Simulation summary

compound	case	theory	remark	closest silicon–oxygen distance, charge state +4 [angstrom]	displacement of Si from the lattice site in charge state +4 [angstrom]	closest silicon–oxygen distance, charge state +2 [angstrom]	displacement of Si from the lattice site in charge state +2 [angstrom]
tetragonal perovskite barium titanium oxide	Si on the O site (Si_O), Wyckoff 1b site, 2-fold coordinated by Ti, mean neighbour distance 2.05 Å	r2SCAN	the perfect host is probably unstable at 0 K	1.62	1.50	1.72	1.05